Mo$_3$Ta in #225
functional: the Boltzmann equation for a metal (r2SCAN, scaled by Ziman's formula, with PBEsol's spin-orbit correction)
electron-phonon resistivity at 77 K in the Ziman approximation: 0.69 micro-ohm cm

Th2C2As in C2/c
functional: the Boltzmann equation for a metal (r2SCAN, scaled by Ziman's formula, with PBEsol's spin-orbit correction)
electron-phonon resistivity at 77 K in the Ziman approximation: 10.17 micro-ohm cm

HfN$_3$Sc$_2$ in #164
functional: the Boltzmann equation for a metal (r2SCAN, scaled by Ziman's formula, with PBEsol's spin-orbit correction)
electron-phonon resistivity at 77 K in the Ziman approximation: 0.77 micro-ohm cm

Au$_3$GeNa$_2$ in #166
functional: the Boltzmann equation for a metal (r2SCAN, scaled by Ziman's formula, with PBEsol's spin-orbit correction)
electron-phonon resistivity at 77 K in the Ziman approximation: 3.55 micro-ohm cm

Hf$_2$N$_3$Y$_2$ in #12
functional: the Boltzmann equation for a metal (r2SCAN, scaled by Ziman's formula, with PBEsol's spin-orbit correction)
electron-phonon resistivity at 77 K in the Ziman approximation: 5.64 micro-ohm cm

Hf3CuO in Cmcm
functional: the Boltzmann equation for a metal (r2SCAN, scaled by Ziman's formula, with PBEsol's spin-orbit correction)
electron-phonon resistivity at 77 K in the Ziman approximation: 18.69 micro-ohm cm

SrBi3 in Pm-3m
functional: the Boltzmann equation for a metal (r2SCAN, scaled by Ziman's formula, with PBEsol's spin-orbit correction)
electron-phonon resistivity at 77 K in the Ziman approximation: 22.59 micro-ohm cm